Simulation summary

When palladium at the ruthenium position in tetragonal Zr3RuRh2 (space group P4/mmm, no. 123) (1 out of 4) is calculated with DFT (r2SCAN), the density of states N(E) averaged over approximately EF ± 0.4 eV is 0.806 states/eV per atom.
We ran DFT (r2SCAN) on triclinic Pd4Au7 (space group P-1, no. 2) and found that its density of states N(E) averaged over approximately EF ± 0.4 eV is 0.412 states/eV per atom.
When a neutral vacancy on the germanium sublattice (site 3 of 4) in monoclinic CoNi3Ge4 (space group Pm, no. 6) (periodic cell with 32 atoms) is calculated with vdW-DF3-opt2, the density of states N(E) averaged over approximately EF ± 0.4 eV is 0.460 states/eV per atom.
We ran r²SCAN+SOC on tungsten at the scandium position (next to 3 Si and 3 Te) in rhombohedral Sc8Si3Te4Se (space group R-3m, no. 166) (1 out of 16) and found that its density of states N(E) averaged over approximately EF ± 0.4 eV is 0.386 states/eV per atom.
We ran DFT-PBEsol on neutral antimony on the titanium site (next to 4 In, 2 Sb and 6 Ti) in tetragonal Ti5In2Sb (space group I4/mmm, no. 139) (periodic cell with 32 atoms) and found that its density of states N(E) averaged over approximately EF ± 0.4 eV is 0.840 states/eV per atom.
When a neutral vacancy on the titanium sublattice in tetragonal TiIr2In (space group P4/mmm, no. 123) (periodic cell with 32 atoms) is calculated with r²SCAN+D3(BJ), the density of states N(E) averaged over approximately EF ± 0.4 eV is 0.344 states/eV per atom.
We ran rev-vdW-DF2 on orthorhombic LaPd2Sb2 (space group Cmme, no. 67) and found that its density of states N(E) averaged over approximately EF ± 0.4 eV is 0.387 states/eV per atom.
We ran DFT-PBEsol on neutral manganese on the nickel site (next to 8 Fe and 4 Ni) in monoclinic MnFe3Ni4 (space group P2/m, no. 10) (periodic cell with 32 atoms) (remark: doubtful) and found that its density of states N(E) averaged over approximately EF ± 0.4 eV is 1.061 states/eV per atom, its spin polarisation in the vicinity of the Fermi level is 7.19 %, its total spin moment per cell is 42.2 Bohr magnetons and its largest local magnetic moment (spin contribution) is 2.531 Bohr magnetons.
When gallium at the germanium position (9-fold site) in tetragonal ordered Ta5Ge2.5Si0.5 (space group I422, no. 97) (Ga doping level: 5%) is calculated with DFT-PBEsol, the density of states N(E) averaged over approximately EF ± 0.4 eV is 0.377 states/eV per atom.
We ran mTASK on lutetium at the lanthanum position (12-fold site) in tetragonal La5Ag2Sn (space group I4/mcm, no. 140) (1 out of 20) and found that its density of states N(E) averaged over approximately EF ± 0.4 eV is 0.864 states/eV per atom.
We ran DFT-PBEsol on cobalt at the iron position in tetragonal Nb2Fe (space group I4/mcm, no. 140) (1 out of 8) and found that its density of states N(E) averaged over approximately EF ± 0.4 eV is 1.149 states/eV per atom.
We ran hybrid DFT (HSE06) on nickel at the zinc position (8-fold site) in orthorhombic Ca2Zn3Ga4Sn (space group C222, no. 21) (1 out of 9) and found that its density of states N(E) averaged over approximately EF ± 0.4 eV is 0.220 states/eV per atom.
We ran DFT-PBEsol on Ni substituting for Co (site 1 of 4) in CoCu (space group R3m) (6.25% Ni) and found that its density of states N(E) averaged over approximately EF ± 0.4 eV is 0.880 states/eV per atom, its spin polarisation in the vicinity of the Fermi level is -57.61 %, its total spin moment per cell is 24.3 Bohr magnetons and its largest local magnetic moment (spin contribution) is 1.671 Bohr magnetons.
We ran hybrid DFT (HSE06) on BaLaCo2O5 (space group P4/mmm) and found that its density of states N(E) averaged over approximately EF ± 0.4 eV is 0.056 states/eV per atom, its spin polarisation in the vicinity of the Fermi level is 7.88 % and its largest local magnetic moment (spin contribution) is 2.841 Bohr magnetons.
When B2 CoAl (space group Pm-3m) is calculated with MS-PBEl, the density of states N(E) averaged over approximately EF ± 0.4 eV is 0.462 states/eV per atom.
We ran TASK on tetragonal Pt2Co2SiGe (space group P4mm, no. 99) and found that its density of states N(E) averaged over approximately EF ± 0.4 eV is 0.602 states/eV per atom, its spin polarisation in the vicinity of the Fermi level is -76.60 % and its largest local magnetic moment (spin contribution) is 1.055 Bohr magnetons.
We ran DFT-PBEsol on arsenic at the silicon position (site 1 of 3) in monoclinic ordered TiSi0.75Ge0.25 (space group P2/m, no. 10) (As doping level: 8.33%) (remark: doubtful: it relaxed to a cell whose proportions differ from the given one's by over 8%) and found that its density of states N(E) averaged over approximately EF ± 0.4 eV is 0.589 states/eV per atom.
We ran AM05 on neutral strontium on the platinum site (4-fold site) in monoclinic Sr2Pt4Si3 (space group C2, no. 5) (periodic cell with 36 atoms) (remark: doubtful: the cells may differ in a second way, such as a distortion that only some of them made, so their differences needn't come from the stated change) and found that its density of states N(E) averaged over approximately EF ± 0.4 eV is 0.458 states/eV per atom.
We ran r²SCAN+rVV10 on Mo substituting for Fe in FeAuZn (space group P4/nmm) (1 in 8) and found that its density of states N(E) averaged over approximately EF ± 0.4 eV is 0.523 states/eV per atom, its spin polarisation in the vicinity of the Fermi level is -26.99 % and its largest local magnetic moment (spin contribution) is 2.901 Bohr magnetons.
When Sc substituting for Cu in L12 AuCu3 (space group Pm-3m) (1 in 24) is calculated with hybrid DFT (HSE06), the density of states N(E) averaged over approximately EF ± 0.4 eV is 0.252 states/eV per atom.
We ran DFT (r2SCAN) on palladium at the copper position in Heusler TiCu2Al (1 out of 16) and found that its density of states N(E) averaged over approximately EF ± 0.4 eV is 0.397 states/eV per atom.
When tetragonal Ba2SrGa (space group P4/mmm, no. 123) is calculated with vdW-DF, the density of states N(E) averaged over approximately EF ± 0.4 eV is 1.053 states/eV per atom.
When Al substituting for Sn in Hf5SnSb2 (space group C2/c) (1 in 4) is calculated with MS-PBEl, the density of states N(E) averaged over approximately EF ± 0.4 eV is 0.669 states/eV per atom.
We ran DFT (r2SCAN) on cubic ordered Mn3Ge0.5Sn0.5 (space group Pm-3, no. 200) and found that its density of states N(E) averaged over approximately EF ± 0.4 eV is 0.567 states/eV per atom, its spin polarisation in the vicinity of the Fermi level is -57.16 % and its largest local magnetic moment (spin contribution) is 3.785 Bohr magnetons.